First-principles data

Crystal	Case	Method	Remark	⟨Z*aa⟩ of Ti [e]	Site-averaged b-axis Born effective charge of titanium [e]	Mean cc component of the Born effective charge tensor of Ti [e]	⟨Z*aa⟩ of Al [e]	Site-averaged b-axis Born effective charge of aluminum [e]	Mean cc component of the Born effective charge tensor of Al [e]
TiO2:Al,Ta (rutile, 1 Al_Ti + 1 Ta_Ti in 8 f.u.)	lowest arrangement found, (110) film at 0% biaxial strain, space group Cm, the ideal rutile cell's axes a ≤ b	PBEsol on r²SCAN+rVV10 geometries	not checked against measurements; for one orientation of the dopants	5.95	5.95	6.94	3.60	3.60	4.21